First-principles data

Calculations on ZrTaAu8 (No. 65) with PET-OMAD-S (machine-learned potential) (remark: doubtful: the cell and its end members may not have kept one structure) yield an energy of mixing from TaAu4 and ZrAu4 in the I4/mmm structure of 61.87 meV/atom.